compound	case	functional	remark	result
gas-phase dissociation IrCp(CO)(PMe3) → IrCp(CO) + PMe3	-	PBE0-D3(BJ)//ωB97X-D3(BJ)	not checked against measurements; a ground state's spin is unsure	BDE at 0 K 3.19 eV
gas-phase ion-pair formation e⁻ + Hf(NMe2)3(OH) → Hf(NMe2)2(OH)⁺ + NMe2⁻ + e⁻	-	r2SCAN-D4//ωB97X-D3(BJ)	not checked against measurements	thermochemical onset at 0 K 9.02 eV
Hf0.5Zr0.5O2:Eu (Pca2₁, 18.8% cation-site substitution, 4.69% of O sites vacant for charge balance)	relaxed lattice parameters and positions (zero stress), one Hf13Zr13Eu6O61 SQS, no configurational averaging	DFT (r2SCAN)	not checked against measurements; the polar phase is strongly distorted; a more distorted form of the stress-free polar phase is lower	average high-frequency dielectric constant ε∞ 4.68
Zn-Zr co-doped wurtzite AlN with 16.7% Zn and 16.7% Zr on the cation sites	(0001) film, equibiaxial strain +1%, one SQS realization (Al32Zn8Zr8N48), single polarization domain	DFT (LDA)	the same calculation in r2SCAN+rVV10 missed its lab check	piezoelectric strain coefficient d33,f of a clamped thin film, normal to the film plane 11.45 pm/V
S-substituted monoclinic HfO2(-111) (3.1 O/nm² replaced, initially bare surface)	A = 1.31 nm² per surface cell	r2SCAN+rVV10	-	modification-induced vacuum level shift, measured against the potential deep inside the slab 0.92 eV
one Fe atom on free-standing graphene with a trivacancy	in its adsorbed configuration	r2SCAN+rVV10	-	Bader charge of Fe 1.11 e; Hirshfeld magnetic moment of Fe 2.63 μ_B; total spin moment M_tot 2 μ_B; nearest-neighbour Fe–C distance 1.82 Å
polar orthorhombic (Pca21) ZrO2 with Sc on 3.12% of the cation sites and Nb on 3.12% of the cation sites	stress-free, one quasi-random Zr30ScNbO64 cell, single domain, axis 1 the long one and 3 along the polarization as counted from fluorite	r2SCAN+rVV10	not checked against measurements	stiffness coefficient C11 370 GPa; stiffness coefficient C22 385 GPa; stiffness coefficient C33 373 GPa; stiffness coefficient C23 124 GPa; stiffness coefficient C13 107 GPa; stiffness coefficient C12 143 GPa
near-interface O vacancy in HfO2/Si(001)	1.0 Å into the amorphous HfO2 from interface 2, the lower (001) face of Si against HfO2, at a site bonded to 1 Hf + 1 Si	hybrid DFT (HSE06)	one site in one model; this method missed its lab check; includes rebonding	vertical transition level relative to the Si valence band maximum, q = +1 → 0 0.82 eV; ionic relaxation energy in charge state 0 after a vertical transition from charge state +1 0.78 eV; mass-weighted structural difference between the equilibrium geometries in charge states +1 and 0 5.0 amu^½ Å